orthorhombic SrPdSnSb [Cmcm] was studied in r²SCAN+rVV10, where its Sr-site V_zz equals 2.34 ×10²¹ V/m², its η of the EFG at Sr equals 0.01, its Sr quadrupolar coupling constant C_Q (absolute value) equals 17.2 MHz, its frequency of the uppermost Sr NQR line equals 2.87 MHz, its Pd-site V_zz equals 1.26 ×10²¹ V/m² and its η of the EFG at Pd equals 0.46.
Within DFT-r2SCAN, AuSn [I4/mmm] is found to have a Sn-site V_zz of 2.08 ×10²¹ V/m² and a η of the EFG at Sn of 0.79.
Within r²SCAN+U+rVV10, monoclinic NiCl₂·4H₂O [P2₁/c] is found to have a Ni-site V_zz of -0.87 ×10²¹ V/m², a η of the EFG at Ni of 0.46, a Ni quadrupolar coupling constant C_Q (absolute value) of 3.41 MHz and a frequency of the uppermost Ni NQR line of 1.76 MHz.
monoclinic YAlGeO₅ [C2/c] was studied in DFT-r2SCAN, where its Ge-site V_zz equals 3.04 ×10²¹ V/m², its η of the EFG at Ge equals 0.26, its Ge quadrupolar coupling constant C_Q (absolute value) equals 14.4 MHz and its frequency of the uppermost Ge NQR line equals 2.39 MHz.
Within r²SCAN+rVV10, BaSb2F12 [P-1] is found to have a Ba-site V_zz of -3.70 ×10²¹ V/m², a η of the EFG at Ba of 0.79, a Ba quadrupolar coupling constant C_Q (absolute value) of 21.1 MHz, a frequency of the uppermost Ba NQR line of 11.6 MHz, a Sb-site V_zz of 2.92 ×10²¹ V/m² and a η of the EFG at Sb of 0.87.
cubic Ho₃Co₄Ge₁₃ [Pm3̄n] was studied in DFT-r2SCAN, where its Co-site V_zz equals 1.74 ×10²¹ V/m², its η of the EFG at Co equals 0.00, its Co quadrupolar coupling constant C_Q (absolute value) equals 17.7 MHz and its frequency of the uppermost Co NQR line equals 3.79 MHz.
hexagonal Y₃Mg₃IrCuGa [P6̄] was studied in DFT-r2SCAN, where its Y-site V_zz equals 4.90 ×10²¹ V/m², its η of the EFG at Y equals 0.18, its Mg-site V_zz equals 0.22 ×10²¹ V/m², its η of the EFG at Mg equals 0.41, its Mg quadrupolar coupling constant C_Q (absolute value) equals 1.07 MHz and its frequency of the uppermost Mg NQR line equals 0.312 MHz.
tetragonal VW₂Al [P4₂/mmc] was studied in DFT-r2SCAN, where its Al-site V_zz equals -0.88 ×10²¹ V/m², its η of the EFG at Al equals 0.96, its Al quadrupolar coupling constant C_Q (absolute value) equals 3.13 MHz and its frequency of the uppermost Al NQR line equals 0.833 MHz.
LaMgRuIn3 [Pmma] was studied in DFT-r2SCAN, where its La-site V_zz equals 7.46 ×10²¹ V/m², its η of the EFG at La equals 0.63, its La quadrupolar coupling constant C_Q (absolute value) equals 37.1 MHz, its frequency of the uppermost La NQR line equals 7.62 MHz, its Mg-site V_zz equals -2.82 ×10²¹ V/m² and its η of the EFG at Mg equals 0.21.
LiSr2LaTe4 [P2/m] was studied in r²SCAN+rVV10, where its Li-site V_zz equals 0.019 ×10²¹ V/m², its η of the EFG at Li equals 0.38, its Li quadrupolar coupling constant C_Q (absolute value) equals 0.018 MHz, its frequency of the uppermost Li NQR line equals 0.009 MHz, its La-site V_zz equals -5.07 ×10²¹ V/m² and its η of the EFG at La equals 0.22.
Y2Ta2C3 [C2/m] was studied in DFT-r2SCAN, where its Y-site V_zz equals -2.39 ×10²¹ V/m², its η of the EFG at Y equals 0.95, its Ta-site V_zz equals -40.7 ×10²¹ V/m², its η of the EFG at Ta equals 0.71, its Ta quadrupolar coupling constant C_Q (absolute value) equals 3119 MHz and its frequency of the uppermost Ta NQR line equals 633 MHz.
Within DFT-r2SCAN, monoclinic Cu₂S [P2₁] is found to have a S-site V_zz of -1.23 ×10²¹ V/m², a η of the EFG at S of 0.25, a S quadrupolar coupling constant C_Q (absolute value) of 2.06 MHz and a frequency of the uppermost S NQR line of 1.04 MHz.
tetragonal In₈Sn [I4/mmm] was studied in DFT-r2SCAN, where its Sn-site V_zz equals 6.10 ×10²¹ V/m² and its η of the EFG at Sn equals 0.00.
monoclinic La₂NiFeO₆ [C2/m] was studied in r²SCAN+U, where its La-site V_zz equals -9.30 ×10²¹ V/m², its η of the EFG at La equals 0.75, its La quadrupolar coupling constant C_Q (absolute value) equals 46.3 MHz, its frequency of the uppermost La NQR line equals 9.33 MHz, its Fe-site V_zz equals -0.51 ×10²¹ V/m² and its η of the EFG at Fe equals 0.30.
Within r²SCAN+rVV10, orthorhombic TaSe₂ [Fmm2] is found to have a Ta-site V_zz of -18.0 ×10²¹ V/m², a η of the EFG at Ta of 0.08, a Ta quadrupolar coupling constant C_Q (absolute value) of 1378 MHz, a frequency of the uppermost Ta NQR line of 295 MHz, a Se-site V_zz of -6.25 ×10²¹ V/m² and a η of the EFG at Se of 0.08.
Li2CaTa2O7 [Cmcm] was studied in DFT-r2SCAN, where its Li-site V_zz equals -0.128 ×10²¹ V/m², its η of the EFG at Li equals 0.08, its Li quadrupolar coupling constant C_Q (absolute value) equals 0.124 MHz, its frequency of the uppermost Li NQR line equals 0.062 MHz, its Ca-site V_zz equals -3.04 ×10²¹ V/m² and its η of the EFG at Ca equals 0.40.
V3Rh [Immm] was studied in DFT-r2SCAN, where its Rh-site V_zz equals 9.32 ×10²¹ V/m² and its η of the EFG at Rh equals 0.24.
Within r²SCAN+U, rhombohedral Fe₃V₂W(PO₄)₆ [R3] is found to have a W-site V_zz of -34.0 ×10²¹ V/m² and a η of the EFG at W of 0.00.
orthorhombic Ag₂InSe₃ [Fdd2] was studied in r²SCAN+rVV10, where its In-site V_zz equals -3.13 ×10²¹ V/m², its η of the EFG at In equals 0.68, its In quadrupolar coupling constant C_Q (absolute value) equals 58.5 MHz and its frequency of the uppermost In NQR line equals 9.37 MHz.
Within DFT-r2SCAN, CrMn6SnN2 [P4/mmm] is found to have a N-site V_zz of -1.21 ×10²¹ V/m², a η of the EFG at N of 0.67, a N quadrupolar coupling constant C_Q (absolute value) of 0.597 MHz and a frequency of the uppermost N NQR line of 0.548 MHz.
trigonal Rh₂Au₃Zn₄ [P3̄m1] was studied in DFT-r2SCAN, where its Rh-site V_zz equals -1.03 ×10²¹ V/m² and its η of the EFG at Rh equals 0.00.
Within DFT-r2SCAN, orthorhombic Sr₄ZrTi₃O₁₂ [Pmmm] is found to have a Zr-site V_zz of -9.85 ×10²¹ V/m², a η of the EFG at Zr of 0.14, a Zr quadrupolar coupling constant C_Q (absolute value) of 41.9 MHz and a frequency of the uppermost Zr NQR line of 12.5 MHz.
Within r²SCAN+rVV10, trigonal MgGa₂Br₂Cl₆ [P3̄] is found to have a Cl-site V_zz of 16.7 ×10²¹ V/m², a η of the EFG at Cl of 0.39, a Cl quadrupolar coupling constant C_Q (absolute value) of 33.0 MHz and a frequency of the uppermost Cl NQR line of 16.9 MHz.
Within r²SCAN+rVV10, cubic Tl₂TeCl₆ [Fm3̄m] is found to have a Tl-site V_zz of 0.00 ×10²¹ V/m², a Te-site V_zz of 0.00 ×10²¹ V/m², a Cl-site V_zz of 14.2 ×10²¹ V/m², a η of the EFG at Cl of 0.00, a Cl quadrupolar coupling constant C_Q (absolute value) of 28.0 MHz and a frequency of the uppermost Cl NQR line of 14.0 MHz.
Within DFT-r2SCAN, hexagonal Mn₂Au₃Al₃ [P6₃/mcm] is found to have a Mn-site V_zz of -1.71 ×10²¹ V/m², a η of the EFG at Mn of 0.00, a Mn quadrupolar coupling constant C_Q (absolute value) of 13.6 MHz, a frequency of the uppermost Mn NQR line of 4.09 MHz, an Al-site V_zz of -3.28 ×10²¹ V/m² and a η of the EFG at Al of 0.53.
Na4Sc3SbSe8 [R-3m] was studied in DFT-r2SCAN, where its Sc-site V_zz equals 0.46 ×10²¹ V/m², its η of the EFG at Sc equals 0.14, its Sc quadrupolar coupling constant C_Q (absolute value) equals 2.44 MHz, its frequency of the uppermost Sc NQR line equals 0.521 MHz, its Sb-site V_zz equals -2.16 ×10²¹ V/m² and its η of the EFG at Sb equals 0.00.
cubic KPbF₃ [P2₁3] was studied in DFT-r2SCAN, where its F-site V_zz equals 3.87 ×10²¹ V/m² and its η of the EFG at F equals 0.32.
CsNiNpSe3 [P21/m] was studied in r²SCAN+rVV10, where its Cs-site V_zz equals -7.06 ×10²¹ V/m², its η of the EFG at Cs equals 0.62, its Cs quadrupolar coupling constant C_Q (absolute value) equals 0.586 MHz, its frequency of the uppermost Cs NQR line equals 0.120 MHz, its Ni-site V_zz equals 4.02 ×10²¹ V/m² and its η of the EFG at Ni equals 0.96.
cubic La₆Mg₄Pd₁₃ [Im3̄m] was studied in DFT-r2SCAN, where its La-site V_zz equals 6.68 ×10²¹ V/m², its η of the EFG at La equals 0.00, its La quadrupolar coupling constant C_Q (absolute value) equals 33.3 MHz, its frequency of the uppermost La NQR line equals 7.13 MHz, its Mg-site V_zz equals 2.31 ×10²¹ V/m² and its η of the EFG at Mg equals 0.00.
orthorhombic CaLaPtGa [Amm2] was studied in DFT-r2SCAN, where its Ca-site V_zz equals 0.62 ×10²¹ V/m², its η of the EFG at Ca equals 0.19, its Ca quadrupolar coupling constant C_Q (absolute value) equals 0.610 MHz, its frequency of the uppermost Ca NQR line equals 0.130 MHz, its La-site V_zz equals -7.76 ×10²¹ V/m² and its η of the EFG at La equals 0.60.
Sr2Cu2SbAs [P-6m2] was studied in DFT-r2SCAN, where its Sr-site V_zz equals -1.25 ×10²¹ V/m², its η of the EFG at Sr equals 0.00, its Sr quadrupolar coupling constant C_Q (absolute value) equals 9.18 MHz, its frequency of the uppermost Sr NQR line equals 1.53 MHz, its Sb-site V_zz equals -0.33 ×10²¹ V/m² and its η of the EFG at Sb equals 0.00.
monoclinic C₁₀H₈N₄O₁₄SYb₂ [C2/c] was studied in r²SCAN+rVV10, where its S-site V_zz equals -1.28 ×10²¹ V/m², its η of the EFG at S equals 0.40, its S quadrupolar coupling constant C_Q (absolute value) equals 2.15 MHz and its frequency of the uppermost S NQR line equals 1.10 MHz.